At the r²SCAN+rVV10 level, CaAg2S2 (P-3m1) (at 20 GPa) shows an onset of strong absorption (10 per μm) of 3.487 eV, a reflectance at 589 nm of 24.50 %, a refractive index at 589 nm of 2.947, an extinction coefficient at 589 nm of 0.182, a refractive index at 193 nm of 2.070 and an extinction coefficient at 193 nm of 1.798.

According to HSE06, O8PbSn3 (Pm, monoclinic) ((001) biaxial strain, ε = -1%) has an onset of strong absorption (10 per μm) of 3.323 eV, a reflectance at 589 nm of 14.66 %, a refractive index at 589 nm of 2.241, an extinction coefficient at 589 nm of 0.006, a refractive index at 193 nm of 2.125 and an extinction coefficient at 193 nm of 0.606.